Within DFT-r2SCAN, the (11-20) surface of La2NiTiO6 (R-3) (5.6 Å film) (remark: not the ground state) is found to have a net magnetic moment of 0.20 μB per atom.

Within DFT (LDA), a film, in (100) orientation, of Fe3Ir (thickness ≈ 8 Å, indexed as {0001} in the underlying hexagonal cell) (remark: doubtful) is found to have a net magnetic moment of 0.45 μB per atom.

Within DFT-PBEsol, a (100)-oriented surface of UGeTe (I4/mmm) (4.1 Å thick layer) is found to have a net magnetic moment of 0.67 μB per atom.

Within DFT-HSE06, Sm3SbO3 (C2/m) (remark: doubtful: the k-mesh, or the interpolation on it, may be too coarse) is found to have a net magnetic moment of 2.20 μB per atom.

cobalt monoxide (P6_3mc) was studied in PBEsol+SOC (remark: not the ground state), where its net magnetic moment equals 0.56 μB per atom.

Within DFT-HSE06, a (100)-oriented surface of SrLaNiO4 (I4mm) (7.6 Å thick layer) is found to have a net magnetic moment of 0.14 μB per atom.

Within PBEsol+SOC, the (11-20) surface of RbNdO2 (R-3m) (3.6 Å film) is found to have a net magnetic moment of 0.74 μB per atom.

Within r²SCAN+rVV10, a (101)-oriented surface of ordered W1.5Mo0.5Cr (P4/mmm) (5.8 Å thick layer) is found to have a net magnetic moment of 0.60 μB per atom.

MnFe5Al6 (Cmmm) was studied in DFT-PBEsol, where its net magnetic moment equals 0.42 μB per atom.

Within HSE03, FePd2Ni6 (C2/m) is found to have a net magnetic moment of 1.01 μB per atom.

CrPd2O6 (C2/m) was studied in N12, where its net magnetic moment equals 0.22 μB per atom.

A (110)-oriented surface of BaSr2CrF8 (P-1) (10.6 Å thick layer) was studied in r²SCAN+rVV10, where its net magnetic moment equals 0.33 μB per atom.

A (100)-oriented surface of MnCo5Ga2 (I4/mmm) (10.0 Å thick layer) was studied in GAM, where its net magnetic moment equals 1.30 μB per atom.

A (110)-oriented surface of MnFeAl2 (Cmcm) (4.1 Å thick layer) was studied in DFT-r2SCAN, where its net magnetic moment equals 1.44 μB per atom.

A (001)-oriented surface of gamma-manganese dioxide (C2/m) (19.6 Å thick layer) was studied in HISS (remark: not the ground state), where its net magnetic moment equals 1.00 μB per atom.

Mg3MnO4 (I4/mmm) was studied in DFT-PBEsol (remark: not the ground state), where its net magnetic moment equals 0.62 μB per atom.

Within DFT-PBEsol, a (110)-oriented surface of RhPdNiAl (F-43m) (8.4 Å thick layer) is found to have a net magnetic moment of 0.22 μB per atom.

Ta4Co3Ir3Al6 (Fmm2) was studied in DFT-PBEsol, where its net magnetic moment equals 0.07 μB per atom.

Sc2Co3Au4 (Fmmm) was studied in BEEF-vdW, where its net magnetic moment equals 0.38 μB per atom.

A two-dimensional structure of VSnSe4 (C2/m) (1 monolayer) was studied in HSE06+D3(BJ), where its net magnetic moment equals 0.20 μB per atom.

Within DFT-PBEsol, a (110)-oriented surface of GdCu (Pm-3m) (7.3 Å thick layer) is found to have a net magnetic moment of 3.61 μB per atom.

A (100)-oriented surface of CeCuOS (P4/nmm) (7.7 Å thick layer) was studied in DFT-PBEsol, where its net magnetic moment equals 0.25 μB per atom.

Within DFT-r2SCAN, BaMn2Ge2 (I4/mmm) is found to have a net magnetic moment of 1.23 μB per atom.

TbIrSi3 (I4mm) was studied in HSE12, where its net magnetic moment equals 1.20 μB per atom.